Computed values

sinoite (Si$_2$N$_2$O), -1% uniaxial strain along [100] | BLYP+D3 | electron band mass 0.51 m₀
SrCaTi2O6 in P4/mmm | LDA+U | electron band mass 0.61 m₀
ordered Ta$_{1.5}$Nb$_{0.5}$O$_5$ in Pm, +3% shear strain between [100] and [010] | PBE | electron band mass 0.66 m₀
Hf₂SrBaO₆ in No. 123, at a pressure of 9 GPa | PBE | electron band mass 0.46 m₀
Pb2ZrHfO6 in R3m, +1.6% uniaxial strain along [0001], other dimensions held | GLLB-SC | electron band mass 0.41 m₀
wurtzite MgTe, +1% biaxial strain in the (0001) plane, other dimensions held | r2SCAN | electron band mass 0.19 m₀
ordered Hg$_{0.125}$Zn$_{0.875}$Te in Pm, +3% biaxial strain in the (010) plane, other dimensions held | PBEsol | electron band mass 0.05 m₀
K$_2$PbSnBr$_6$ in P4/mmm | PBE | electron band mass 0.18 m₀